With HSE, we obtain for Na2ZnH4 (space group Pnma) a calculated bandgap energy of 4.65 eV.
Calculations on KEuPd2F8 (space group I422) with r²SCAN yield a calculated bandgap energy of 0.00 eV.
Calculations on CsRbMoSeS2 (space group C2/m) with HSE yield a calculated bandgap energy of 1.28 eV.
Calculations on MgSeO3 (space group Pnma) with GW (G0W0@r2SCAN) yield a calculated bandgap energy of 6.79 eV.